DFT results

| Formula | System | Functional | Remark | Result |
|---|---|---|---|---|
| initially bare Al(110), then modified (added F: 13.3 per nm²) | recoil ejection of AlF from the surface, kick along the outward normal to the group AlF as a whole with ligands that it shared with its neighbours, which has 1 Al-Al, 5 Al-F and 1 F-Al bonds to the surface and whose Al lies 2.37 Å below the highest atom, 0.90 nm² cell at 0 K | r2SCAN molecular dynamics | this method missed its lab check on differences between elements' cohesive energies; it passes close to another atom; the threshold for a recoil of one of its atoms alone could be quite different | threshold recoil energy 12.0 eV; ratio of the threshold recoil energy to the frozen-atom removal energy 1.48 |
| rearranged form of bare β-Ga2O3(010) | recoil ejection of O from the surface, kick 50° from the outward normal at a random open azimuth to the O atom, which has 2 O-Ga bonds to the surface and is outermost, 1.37 nm² cell at 0 K | r2SCAN molecular dynamics | not checked against measurements; a weaker kick sends it skimming sideways, and might free it in the end | threshold recoil energy 9.18 eV; ratio of the threshold recoil energy to the frozen-atom removal energy 1.45 |
| Si(100)-(2×1), with one H on each dimer atom, then modified (added HCl: 5.1 per nm²) | recoil ejection of H from the surface, kick along the outward normal to the H atom, which has 1 H-Si bond to the surface and lies 1.55 Å below the highest atom, 1.18 nm² cell at 0 K | r2SCAN molecular dynamics | this method missed its lab check on differences between elements' cohesive energies | threshold recoil energy 4.02 eV; ratio of the threshold recoil energy to the frozen-atom removal energy 1.06 |
| amorphous Si2N2O with 1.7 NH2, 3.4 OH and 3.4 NH per nm² | recoil ejection of NH from the surface, kick along the outward normal to the group NH as a whole, which has 2 N-Si bonds to the surface and whose N lies 1.94 Å below the highest atom, 1.18 nm² cell at 0 K | r2SCAN molecular dynamics | not checked against measurements; a learned potential made the glass; the threshold for a recoil of one of its atoms alone could be quite different | threshold recoil energy 10.4 eV; ratio of the threshold recoil energy to the frozen-atom removal energy 1.40 |
| initially clean Mo(110) surface with Br at a coverage of 1.2 × 10¹⁴ cm⁻² | recoil ejection of Br from the surface, primary knock-on atom Br in the topmost position, 3 Br–Mo bonds to the slab, directed along the normal toward vacuum, 0.84 nm² cell, 0 K | r2SCAN molecular dynamics | this method missed its lab check on differences between elements' cohesive energies | threshold recoil energy 4.23 eV; ratio of the threshold recoil energy to the frozen-atom removal energy 1.03 |
| Si$_{0.5}$Ge$_{0.5}$(100)-(2×1) with one H on each dimer atom, then H replaced by Cl at 0.8 per nm² | recoil ejection of Cl from the surface, PKA: outermost Cl with 1 Cl–Si bond to the surface, direction: outward normal, cell: 1.22 nm², temperature: 0 K | r2SCAN molecular dynamics | not checked against measurements | threshold recoil energy 4.87 eV; ratio of the threshold recoil energy to the frozen-atom removal energy 1.17 |
| α-Al$_2$O$_3$(0001) slab with O exchanged for 2 F at a density of 7.3 per nm², starting from the clean surface | recoil ejection of AlF from the surface, outward-normal kick to the whole AlF group incl. shared ligands, 2 Al-O, 3 Al-F and 1 F-Al bonds to the surface, Al 1.30 Å below the highest atom, 1.37 nm² cell, 0 K | r2SCAN molecular dynamics | not checked against measurements; may be off, as the trajectory didn't conserve energy well; it passes close to another atom; a weaker kick sends it skimming sideways, and might free it in the end; the threshold for a recoil of one of its atoms alone could be quite different | threshold recoil energy (at which the Al leaves as AlF3) 8.82 eV |
| HCl-dosed clean amorphous HfO$_2$, 7.5 HCl/nm² | recoil ejection of H2O from the surface, non-covalently held H$_2$O, kicked as one body along the outward surface normal, O depth 0.14 Å from the topmost atom, 1.19 nm² cell, 0 K | r2SCAN molecular dynamics | not checked against measurements; may be off, as the trajectory didn't conserve energy well; a learned potential made the glass; the threshold for a recoil of one of its atoms alone could be quite different | threshold recoil energy 0.645 eV; ratio of the threshold recoil energy to the frozen-atom removal energy 0.93 |
| initially clean Cu(111) surface with H at a coverage of 1.5 × 10¹⁴ cm⁻² | recoil ejection of Cu from the surface, outward normal recoil of Cu (9 Cu-Cu, 1 Cu-H surface bonds, depth 0.96 Å below the top atom), cell area 0.66 nm², 0 K | r2SCAN molecular dynamics | this method missed its lab check on differences between elements' cohesive energies; it passes close to another atom | threshold recoil energy (at which the Cu leaves as CuH) 4.72 eV |
| W(110)-(2×1)-O, 0.5 ML O in threefold hollow sites | recoil ejection of W from the surface, outward normal recoil of W (10 W-W, 2 W-O surface bonds, depth 1.14 Å below the top atom), cell area 1.13 nm², 0 K | r2SCAN molecular dynamics | this method missed its lab check on differences between elements' cohesive energies; the free atom's calculated spin isn't the real one's; it probably has to squeeze past another atom | threshold recoil energy 13.9 eV; ratio of the threshold recoil energy to the frozen-atom removal energy 1.22 |
| TiN(100) in which 11.2 N per nm² have been replaced by O, from an initially bare slab | recoil ejection of TiO from the surface, kick along the outward normal to the entire TiO group with the ligands it shares with neighbours, 4 Ti–O and 3 O–Ti surface bonds, Ti 0.88 Å beneath the top atom, cell area 0.71 nm², 0 K | r2SCAN molecular dynamics | not checked against measurements; the threshold for a recoil of one of its atoms alone could be quite different | threshold recoil energy (at which the Ti leaves as Ti) 7.14 eV |
| initially bare cubic TaN(100), then modified (added F: 2.6 per nm²) | recoil ejection of F from the surface, PKA: outermost F with 1 F–Ta bond to the surface, direction: outward normal, cell: 0.77 nm², temperature: 0 K | r2SCAN molecular dynamics | not checked against measurements; the fragment may still share charge with the slab where its flight was stopped | threshold recoil energy 6.10 eV; ratio of the threshold recoil energy to the frozen-atom removal energy 0.99 |